Simulation summary

MACE-MPA-0 (machine-learned potential) gives monoclinic BaSrPtO3 [C2/m, No. 12] (remark: without LO-TO splitting) a top optical phonon of 496 cm⁻¹.
HSE predicts that the orthorhombic Pt6Ge3Si (010) surface [Amm2, No. 38] (5.2 Å film) has a calculated band gap of 0.00 eV.
r²SCAN gives the tetragonal Sn4S5 (001) surface [I4/m, No. 87] (11.1 Å film) a calculated band gap of 0.00 eV.
r²SCAN gives the Mo_Mg defect in trirutile-type magnesium tantalate (1 in 4) a net spin moment of the cell of 2 μB.
DFT-LDA gives orthorhombic YLuS3 [Cmcm, No. 63] an energy of formation of -2.24 eV per atom.
DFT-LDA gives Ga4Al4N7As [Cm] (remark: doubtful: it includes the strain energy of another functional's geometry) an energy of formation of -0.96 eV per atom.
optB88-vdW predicts that a neutral Hf vacancy in Hf4NiSi [P4/mcc] (24-atom cell) has a density of states within about 0.4 eV of the Fermi level of 0.964 states/eV per atom.
GGA-PBEsol gives triclinic Sn7Ge5Si4 [P1, No. 1] a calculated gap between filled and empty levels of 0.000 eV.
r2SCAN+rVV10 gives the Va_P^{0} defect (site 1 of 3) in monoclinic In2PSb [Pm, No. 6] (24-atom cell, from the pure elements) a defect formation energy of 2.20 eV.
GGA-PBEsol gives a (001) film of Zr4NbC4 (about 9 Å thick (on the ordered crystal's own axes), with B for the outermost C) a density of states within about 0.2 eV of the Fermi level of 0.508 states/eV per atom.
HSE gives the monoclinic Ba2SnTe3 (001) surface [C2/c, No. 15] (9.0 Å film) a mean distance to the nearest neighbour of 3.087 Å, a distance between the film's outermost nuclei of 7.613 Å and a shortest distance between two atoms of 2.924 Å.
GGA-PBEsol predicts that the cubic Ta3V (110) surface [Fm-3m, No. 225] (4.5 Å film) has a surface energy of 2.55 J/m².